Calculated properties

At the r2SCAN ΔSCF on r2SCAN+rVV10 geometries level, a surface Hf atom (bonded to 6 O, and to S of the adsorbate; 1.6 Å below the adsorbate-free surface's top heavy atom) beside reacted COS (turned into CHO2S (with OH from the slab, on Hf)) on hydroxylated m-HfO2(-111) with terminal and bridging OH coverages of 2.3 and 2.3 nm⁻² (areal coverage of 0.76 per square nanometer) (remark: its lab check passed, but had no case like this; its calibration, in a metal, may not carry over; other products may be lower; less sure for a transition metal in a compound) shows a Hf 4f7/2 binding energy (referenced to the vacuum level of the adsorbate-free surface, calibrated to one measured line) of 21.50 eV.